Within r²SCAN+rVV10, the reaction [C2H4S2]H* + MoCl5 → [C2H4S2]MoCl4* + HCl at a full inhibitor layer of 1,2-ethanedithiol (bound by ethanedithiol + NH2* → C2H5S2* + NH3; 3.4 per nm²) on a-Si₃N₄ with 4.3 NH₂/nm² and 4.3 NH/nm² (slab cell with a surface area of 1.16 nm²) (remark: one patch of a glass that a learned potential made; the reference layer relaxed to a lower form; the slab has a lower form) is found to have a Bader charge of the reacting S atom at the transition state of -0.25 e, a Bader charge of the reacting H atom at the transition state of 0.34 e, a Bader charge of the reacting Mo atom at the transition state of 2.00 e and a Bader charge of the reacting Cl atom at the transition state of -0.46 e. The reaction [C2H5S]* + Ru(tmm)(CO)3 → [C2H5S]Ru(tmm)(CO)2* + CO (Ru(tmm)(CO)3 = tricarbonyl(trimethylenemethane)ruthenium) at a full inhibitor layer of ethanethiol (bound by EtSH → C2H5S* + ½ H2; 5.0 per nm²) on pristine TiN(100) (slab cell with a surface area of 1.78 nm²) was studied in r²SCAN+rVV10 (remark: an unconfirmed saddle; other bonds change too), where its Bader charge of the reacting S atom at the transition state equals -0.52 e, its Bader charge of the reacting Ru atom at the transition state equals 0.86 e and its Bader charge of the reacting C atom at the transition state equals 1.00 e. The reaction PhSH → S* + C6H5* + H* (in which further bonds part too; PhSH = benzenethiol) on bare Mo(110) (1.12 nm² cell) was studied in r²SCAN+rVV10, where its Bader charge of the reacting S atom at the transition state equals -0.37 e and its Bader charge of the reacting C atom at the transition state equals -0.26 e. Within r²SCAN+rVV10, the etch step ClF3(g) → ClF2 (near the surface, with no covalent bond to it) + F (on 1 S), where the ClF2 is held as an anion (ClF3 breaking its Cl-F bond) on monolayer WS2 (1.39 nm² slab model) (remark: charges from the smooth valence density) is found to have a Bader charge of the reacting S atom at the transition state of -0.43 e, a Bader charge of the reacting Cl atom at the transition state of 0.80 e and a Bader charge of the reacting F atom at the transition state of -0.41 e. The reaction [C6H5S]* + HfCl4 → Cl* + [C6H5S]HfCl3 at a full inhibitor layer of benzenethiol (bound by PhSH + OH* → C6H5S* + H2O; 4.2 per nm²) on amorphous HfO₂ with 6.7 OH/nm² (slab cell with a surface area of 1.19 nm²) was studied in r²SCAN+rVV10 (remark: one patch of a glass that a learned potential made; other bonds change too), where its Bader charge of the reacting S atom at the transition state equals -0.54 e and its Bader charge of the reacting Cl atom at the transition state equals -0.71 e. The reaction thiophene → C4H4S* (with its ring open) on bare Cu(111) surface (slab cell with a surface area of 0.88 nm²) was studied in r²SCAN+rVV10, where its Bader charge of the reacting S atom at the transition state equals -0.09 e and its Bader charge of the reacting C atom at the transition state equals -0.32 e. Within r²SCAN+rVV10, the etch step SF6(g) → 3 F (each on 1 W) + SF3 (near the surface, with no covalent bond to it), where the SF3 is held as a cation (SF6 breaking its S-F bond) on bare WC(0001), ending in W (A = 0.88 nm² per surface cell) is found to have a Bader charge of the reacting S atom at the transition state of 3.62 e and a Bader charge of the reacting F atom at the transition state of -0.65 e.